Al2B2P3N (space group P3m1) was studied in GGA-PBEsol, where its V/N equals 13.2 Å³ per atom.
Cs2Ag2HfS4 (space group C222) was studied in evGW@r2SCAN, where its calculated lowest direct bandgap equals 4.289 eV.
Pt2In3 (space group #164) (-3% strain along [11-20], no Poisson relaxation) was studied in r²SCAN, where its density of electronic states g(E) within roughly 0.2 eV on either side of the Fermi level equals 0.214 states/eV per atom and its applied uniaxial stress (σ > 0 for tension) equals -5.618 GPa.
Within GGA-PBEsol, ScSeF (space group #186) is found to have a formation energy of -2.56 eV atom⁻¹.
BeHg4Se5 (space group #82) ((100)-plane biaxial strain: -0.8%) was studied in B1WC, where its calculated lowest direct bandgap equals 0.506 eV.
TaAu (space group P4/mmm) was studied in HSE, where its density of electronic states g(E) within roughly 0.2 eV on either side of the Fermi level equals 0.519 states/eV per atom, its ⟨vF⟩ equals 7.839 10⁵ m/s, its isotropic shear modulus μ (Hill approximation) equals 85.03 GPa, its VRH-averaged elastic modulus E equals 224.8 GPa, its elastic stiffness coefficient c11 equals 338.4 GPa and its elastic stiffness coefficient c12 equals 134.9 GPa.
Within GGA-PBEsol, Na3VTe4 (space group #215) is found to have an optical anisotropy Δn (ne − no) of 0.000.
K3Cd2F7 (space group #139) (keeping the K3Zn2F7 lattice) was studied in evGW@r2SCAN, where its strong-absorption onset (α = 10 μm⁻¹) equals 10.61 eV, its R at 589 nm equals 2.722 %, its n(589 nm) equals 1.395, its Im(ñ) at 589 nm equals 0.000, its n(193 nm) equals 1.440 and its Im(ñ) at 193 nm equals 0.000.
Within GGA-PBEsol, Sr2ZrO2Te2 (space group I4/mmm) is found to have an incompressibility of 60 GPa.
Within r²SCAN, Sc2GeO5 (space group #15) (under uniaxial strain of -1% in the [010] direction) is found to have a calculated band gap of 4.97 eV.
Na3Ag3Zn2NiO6 (space group #157) was studied in GGA-PBEsol, where its near-EF spin polarization equals -45.99 % and its maximum spin magnetic moment on a single atom equals 1.661 μ_B.
Within HSE, rhombohedral KNbO3 (space group #160) (-4.5% (11-20) biaxial strain, out-of-plane dimension fixed) is found to have an average nearest-neighbor distance of 2.032 Å, a distance from niobium to the closest atom in its first coordination shell of 1.873 Å and a largest Nb–ligand distance in the first coordination shell of 2.059 Å.
Within HSE, AgMnPO5 (space group #2) is found to have a magnetization M of 0.00 μ_B/atom.
alpha-KrF2 (space group I4/mmm) was studied in r2SCAN+rVV10, where its V/N equals 17.3 Å³ per atom.
Fe2Pt3Al (space group #65) (AFM stacking of FM (100) layers) was studied in GGA-PBEsol, where its magnetization M equals 0.00 μ_B/atom.
Cu3S2Se (space group #160) was studied in N12, where its lowest zone-centre optic mode frequency (negative when imaginary) equals 48.10 cm^-1.